DFT results

r2SCAN+rVV10 and r2SCAN run on MgS2O6F2 (P-3) finished: Frohlich constant for electrons = 2.22, binding energy of the electron polaron = 165 meV, electron polaron effective mass = 0.92 m_e, average ħω_LO = 72 meV
r2SCAN + SOC run on SrP3 (C2/m) (remark: The undoped crystal's own electrons and holes change the coefficient by 10 μV/K or more up to 10¹⁸ per cm³ at 600 K and up to 10¹⁹ at 900 K, and the second set's often at heavier doping and lower temperature too. Those values, of which some even have their sign reversed, hang on the gap, and on giving electrons and holes the same relaxation time. r2SCAN usually makes a gap too narrow. HSE06 gives these bands a gap of 0.96 eV) finished: undoped σ/τ along the least conducting axis at 300 K = 8.4e-06 ×10¹⁸ per Ω m s, undoped σ/τ along the least conducting axis at 600 K = 0.011 ×10¹⁸ per Ω m s, undoped σ/τ along the least conducting axis at 900 K = 0.14 ×10¹⁸ per Ω m s
r2SCAN+U run on Co4Cu3LaO12 (Im-3, no. 204) finished: E_form = -1.36 eV per atom
hybrid DFT (HSE06) run on AuAgBaF6 (C2, no. 5) finished: ε_inf = 2.93, refractive index (RI) = 1.71, double refraction = 0.217, sub-bandgap reflectance = 0.069, optical polarizability = 14.5 Å³ per formula unit
DFT (r2SCAN) run on lead(II) zirconate (PbZrO3) (P21/c, no. 14), for T = 600 K finished: lattice contribution to the thermal conductivity parallel to a = 1.5 W/m·K, phonon thermal conductivity along b = 1.9 W/m·K, κ_ph ∥ c = 1.7 W/m·K
r2SCAN+rVV10 run on fluorite-type SrCl2 (Fm-3m), at 300 K finished: phonon frequency below which 50% of the heat is carried for a grain size of 100 nm = 82 cm-1, phonon frequency below which 90% of the heat is carried for a grain size of 100 nm = 161 cm-1
r2SCAN and HSE06 run on RuAlBaO6 (P312, no. 149) finished: ε_inf = 4.52, ε_ionic = 9.96, refractive index (RI) = 2.13, double refraction = 0.232, sub-bandgap reflectance = 0.130, optical polarizability = 16.2 Å³ per formula unit
DFT (r2SCAN) run on MgZrO3 (R-3), at 600 K finished: lattice contribution to the thermal conductivity parallel to a = 4.3 W/m·K, phonon thermal conductivity along b = 4.3 W/m·K, κ_ph ∥ c = 4.2 W/m·K